the IrPd (10-11) surface [R-3m] (d_slab = 7.1 Å) was studied in PBE, where its density of states within about 0.2 eV of the Fermi level equals 1.341 states/eV per atom.
Within revPBE, the Co (001) surface [Fm-3m] (d_slab = 5.3 Å) is found to have a density of states within about 0.2 eV of the Fermi level of 1.486 states/eV per atom, a spin polarisation near the Fermi level of -78.80 % and a largest spin moment on one atom of 1.886 μB.
Within PBEsol, the PbAl (100) surface [C2/m] (d_slab = 5.3 Å) is found to have a density of states within about 0.2 eV of the Fermi level of 0.575 states/eV per atom.
Within PBEsol, the Sn2Au (111) surface [Fm-3m] (d_slab = 15.4 Å) (remark: doubtful) is found to have a density of states within about 0.2 eV of the Fermi level of 0.547 states/eV per atom.
The (10-10) surface of MoAl5 [P6322] (8.5 Å film) was studied in r2SCAN, where its density of states within about 0.2 eV of the Fermi level equals 0.465 states/eV per atom.
A free-standing 2D crystal of 2H-TaS2 (2-layer stack) was studied in r2SCAN, where its density of states within about 0.2 eV of the Fermi level equals 0.717 states/eV per atom.
Within PBE+D3(BJ), a sheet of HfZrNbS6 [Cm] (2 layers) is found to have a density of states within about 0.2 eV of the Fermi level of 0.342 states/eV per atom.
Within optB86b-vdW, the W2Ta (001) surface [Fmmm] (d_slab = 20.4 Å) is found to have a density of states within about 0.2 eV of the Fermi level of 0.563 states/eV per atom.
Within PBEsol, a (100)-oriented film of SnAg3 (thickness ≈ 7 Å, Cu substituted for the outermost Ag) (remark: doubtful) is found to have a density of states within about 0.2 eV of the Fermi level of 0.390 states/eV per atom.
the GaTi2 (10-10) surface [P6_3/mmc] (d_slab = 11.6 Å) was studied in PBE, where its density of states within about 0.2 eV of the Fermi level equals 1.488 states/eV per atom.
the NbTiO4 (100) surface [I-4m2] (d_slab = 5.9 Å) was studied in PBEsol, where its density of states within about 0.2 eV of the Fermi level equals 0.342 states/eV per atom, its spin polarisation near the Fermi level equals 29.76 % and its largest spin moment on one atom equals 0.145 μB.
HfZrNbN3 [Imm2] was studied in PBE, where its density of states within about 0.2 eV of the Fermi level equals 0.329 states/eV per atom.